Calculated properties

| Formula | Symmetry | Case | Theory | Remark | Result |
|---|---|---|---|---|---|
| cubic AgCuInSc | F-43m, no. 216 | - | r2SCAN+SOC | - | density of states within about 0.2 eV of the Fermi level 0.359 states/eV per atom; mean Fermi velocity 6.200 10⁵ m/s |
| trigonal bismuth sulfochloride | P3m1, no. 156 | lattice fixed to that of BiSBr | r2SCAN+D3(BJ) | without LO-TO splitting | highest zone-center phonon 260 cm-1 |
| ullmannite-type BiIrSe | - | - | HSE06 | - | theoretical band gap 1.24 eV |
| TeBiI | P3m1 | - | AFQMC | - | cohesive energy 2.522 eV/atom |
| tetragonal F<sub>8</sub>Li<sub>5</sub>Y | I-4m2, no. 119 | lattice fixed to that of LaLi<sub>5</sub>F<sub>8</sub> | GGA-PBEsol | doubtful: two programs disagree under PBEsol | theoretical smallest direct gap 7.316 eV |
| tetragonal GeMg<sub>2</sub>Sc | P4/mmm, no. 123 | - | LDA | - | formation energy -0.38 eV/atom |
| trigonal As<sub>3</sub>Ga<sub>2</sub>In<sub>2</sub>P | P3m1, no. 156 | uniaxial strain ∥ [0001]: +1.2% | vdW-DF2 | - | volume 29.0 Å³/atom |
| orthorhombic C<sub>4</sub>Si<sub>3</sub>Zr | Amm2, no. 38 | - | MVS | - | electron effective mass 0.42 m_e |
| Hf2V3Ag | R-3m | - | r²SCAN | - | density of states within about 0.2 eV of the Fermi level 1.027 states/eV per atom; Drude plasma energy (mean over directions) 3.441 eV; Drude plasma energy (in the basal plane) 3.501 eV; Drude plasma energy (along c) 3.317 eV; resistivity times mean free path, ρλ (mean over directions) 11.90 10⁻¹⁶ Ω m²; resistivity times mean free path, ρλ (in the basal plane) 11.47 10⁻¹⁶ Ω m² |
| cubic AgCuHfIn | F-43m, no. 216 | - | HISS+SOC | - | density of states within about 0.2 eV of the Fermi level 0.307 states/eV per atom; mean Fermi velocity 7.915 10⁵ m/s |
| tetragonal B<sub>2</sub>MgSe<sub>4</sub> | I4/m, no. 87 | - | r2SCAN+D3(BJ)-ATM | - | theoretical band gap 1.62 eV |
| trigonal CF<sub>2</sub>N<sub>2</sub>Sr<sub>2</sub> | P-3m1, no. 164 | uniaxial strain ∥ [1-100]: -1% | HSE06 | - | theoretical smallest direct gap 4.985 eV; energy relative to the unstrained cell 0.374 meV/atom; uniaxial stress, positive in tension -0.707 GPa |
| tetragonal Cu<sub>3</sub>TaTi<sub>4</sub> | P4/mmm, no. 123 | - | OFR2 | doubtful: it includes the strain energy of another functional's geometry | formation energy -0.02 eV/atom |
| orthorhombic PdSr | Cmcm, no. 63 | - | GGA-PBEsol | - | volume 26.1 Å³/atom |
| tetragonal AlGaNa<sub>2</sub>Se<sub>4</sub> | I-42m, no. 121 | - | vdW-DF-C09 | - | formation energy -1.01 eV/atom |
| Ag2O3 | Fdd2 | -3% biaxial strain in the (100) plane | HSE06 | - | theoretical band gap 1.96 eV |
| Ba2ZnAsP | Ima2 | - | PET-MAD-S 1.6+D3(BJ) (machine-learned potential) | - | transverse speed of sound in a polycrystal 1.704 km/s; elastic Debye temperature 186.2 K |
| tetragonal AlTa<sub>8</sub> | I4/mmm, no. 139 | - | MS0 | - | volume 17.4 Å³/atom |
| rhombohedral yttrium oxyiodide | R-3m, no. 166 | - | rVV10 | - | volume 23.9 Å³/atom |
| monoclinic Br<sub>2</sub>ILi | C2/m, no. 12 | - | BLYP | - | volume 35.4 Å³/atom |
| orthorhombic Cu<sub>5</sub>Ga | Cmmm, no. 65 | - | GGA-PBEsol | - | volume 11.8 Å³/atom |
| cubic BaBiNaO<sub>6</sub>W | F-43m, no. 216 | - | BLYP | doubtful: it includes the strain energy of another functional's geometry | formation energy -2.10 eV/atom |
| Mg2Sc6N | Fm-3m | - | r²SCAN | - | formation energy -0.50 eV/atom |
| tetragonal AsCsMg<sub>4</sub>P<sub>2</sub> | P4/mmm, no. 123 | - | r²SCAN | - | volume 25.9 Å³/atom |